bare Cu(111), surface Cu atom (bonded to 9 Cu, and to Al of the adsorbate; 0.1 Å above the adsorbate-free surface's top heavy atom; one of 2 alike) beside intact adsorbed AlBr3, coverage 1.14 per nm² / RPBE ΔSCF on r2SCAN+rVV10 geometries (remark: its lab check passed, but had no case like this) / core-level Cu 2p3/2 binding energy (from the Fermi level, calibrated to one measured line): 932.77 eV / core-level Cu 2p3/2 binding-energy shift (relative to the substrate's own line): -0.04 eV